Simulation summary

[r2SCAN+rVV10] hexagonal Ho6CoTe2 in P-62m: mean Bader charge on holmium atoms = 0.97 e, mean Bader charge on cobalt atoms = -2.40 e, mean Bader charge on tellurium atoms = -1.72 e
[r2SCAN meta-GGA] orthorhombic Mg2Pd8Te in Immm: bare intraband plasma frequency ħω_p = 3.90 eV, minimum unscreened ħω_p over polarizations = 3.67 eV, localized surface plasmon resonance quality factor −ε1/ε2 at 633 nm = 0.32, solar energy absorption of an opaque layer = 39 %, fraction of daylight transmitted by a 10-nm-thick film = 28 %, hyperbolic window width = 0.00 eV
[HSE06 hybrid DFT] rhombohedral Sm3TbO6 in R-3 (remark: 4f levels left out): calculated Eg^dir = 5.43 eV
[HSE06 hybrid DFT] triclinic Zn(O2)Cl2 in P-1: calculated band gap = 4.93 eV
[r2SCAN meta-GGA] orthorhombic BaIrCuAl5 in Imm2: ρ × λ (worst axis) = 30.0 ×10⁻¹⁶ Ω m²
[r2SCAN meta-GGA] monoclinic GeIrTe in P21/c: shear modulus = 88.3 GPa, tensile modulus = 217 GPa, Poisson's coefficient ν = 0.23, mass per unit volume = 10.7 g cm⁻³, bulk modulus = 133 GPa, universal anisotropic index = 0.38
[r2SCAN meta-GGA] AgPd2Se3 in P-3m1: solar energy absorption of an opaque layer = 48 %, fraction of daylight transmitted by a 10-nm-thick film = 21 %, hyperbolic window width = 0.00 eV, average interband ε₂ between 800 and 2500 nm = 23
[HSE06 hybrid DFT] monoclinic Fr2(NH3)H2 in Cm: calculated Eg^dir = 3.57 eV, bandgap calculated with spin–orbit coupling (SOC) = 3.52 eV, calculated minimum vertical band gap in the presence of SOC = 3.55 eV
[r2SCAN+U+rVV10] triclinic CoIrCl6 in P1: 3d orbital population per Co atom (occupied states) = 7.2, mean energy of the filled cobalt 3d states measured from the Fermi level = -3.52 eV, 5d orbital population per Ir atom (occupied states) = 7.2, mean energy of the filled iridium 5d states measured from the Fermi level = -3.03 eV, 3p orbital population per Cl atom (occupied states) = 5.3, mean energy of the filled chlorine 3p states measured from the Fermi level = -2.97 eV
[r2SCAN meta-GGA] orthorhombic W2Ir3B5 in Imm2 (remark: metallic, and in good metals electrons carry most of the heat): Pugh's ductility index (B/G) = 1.64, longitudinal sound velocity = 6.13 km/s, sound velocity vT (shear mode) = 3.56 km/s, average elastic wave velocity vm = 3.95 km/s, characteristic Debye temperature Θ = 534 K, lower limit of lattice thermal conductivity = 1.5 W/(m·K)
[r2SCAN meta-GGA] Ta4W3Ir in Pmmm: interband part of Im ε(ω) at a photon energy of 3 eV = 16, interband part of Im ε(ω) at a photon energy of 5 eV = 17
[r2SCAN shifted to the HSE06 gap] orthorhombic CaP4O11 in Cmce: energy at which direct absorption first reaches 1 per micrometre = 8.24 eV, calculated absorption onset energy minus bandgap = 0.83 eV, energy at which direct absorption first reaches 10 per micrometre = 9.30 eV, optical absorption coefficient for vertical transitions at a wavelength of 589 nm = 0.00 per μm, maximum theoretical PV efficiency for a 0.5-micrometer-thick absorber (direct absorption only) = 0.0 %
[r2SCAN meta-GGA] rhombohedral LaGa3(BO3)4 in R32: C11 = 341 GPa, C12 = 212 GPa, C13 = 112 GPa, C33 = 222 GPa, C44 = 55.9 GPa, C14 = 15.9 GPa
[r2SCAN meta-GGA] tetragonal Ba2Au5In3 in P-4m2: 5p orbital population per In atom (occupied states) = 2.4, mean energy of the filled indium 5p states measured from the Fermi level = -2.78 eV
[r2SCAN shifted to the HSE06 gap] monoclinic KLiTiN2 in C2/m: real part of the refractive index for E ∥ a at 589 nm = 2.16, refractive index along c* at a wavelength of 589 nm = 2.33, refractive index n along [010] at λ = 589 nm = 2.43
[r2SCAN meta-GGA] cubic DyBe13 in Fm-3c: interband part of Im ε(ω) at a photon energy of 0.5 eV = 56, interband part of Im ε(ω) at a photon energy of 0.75 eV = 19, interband part of Im ε(ω) at a photon energy of 1 eV = 14, interband part of Im ε(ω) at a photon energy of 1.25 eV = 14, interband part of Im ε(ω) at a photon energy of 1.5 eV = 13, interband part of Im ε(ω) at a photon energy of 2 eV = 17